We ran r²SCAN on Ga2MnV (space group P4/mmm) and found that its small-sphere absorption in water over the 400–700 nm range is 14 μm²/μm³ and its small-sphere absorption in water over the 700–1350 nm range is 4.7 μm²/μm³.
We ran r²SCAN on AlW3V2 (space group C2/m) and found that its small-sphere absorption in water over the 400–700 nm range is 10 μm²/μm³ and its small-sphere absorption in water over the 700–1350 nm range is 3.8 μm²/μm³.
When In2AuPdSr (space group P4/nmm) is calculated with r²SCAN, the small-sphere absorption in water over the 400–700 nm range is 29 μm²/μm³ and the small-sphere absorption in water over the 700–1350 nm range is 4.3 μm²/μm³.
We ran r²SCAN on RuCoMnV (space group F-43m) and found that its small-sphere absorption in water over the 400–700 nm range is 6.9 μm²/μm³ and its small-sphere absorption in water over the 700–1350 nm range is 2.5 μm²/μm³.
When Zr6CO (space group P-31c) is calculated with r²SCAN, the small-sphere absorption in water over the 400–700 nm range is 16 μm²/μm³ and the small-sphere absorption in water over the 700–1350 nm range is 5.2 μm²/μm³.
We ran r²SCAN on Zn4AuPd3Sr2 (space group P-4m2) and found that its small-sphere absorption in water over the 400–700 nm range is 30 μm²/μm³ and its small-sphere absorption in water over the 700–1350 nm range is 3.8 μm²/μm³.
When Y8SiTe4S3 (space group R-3m) is calculated with r2SCAN+rVV10, the small-sphere absorption in water over the 400–700 nm range is 21 μm²/μm³ and the small-sphere absorption in water over the 700–1350 nm range is 12 μm²/μm³.
When Zn3Ta3N (space group Fd-3m) is calculated with r²SCAN, the small-sphere absorption in water over the 400–700 nm range is 14 μm²/μm³ and the small-sphere absorption in water over the 700–1350 nm range is 5.1 μm²/μm³.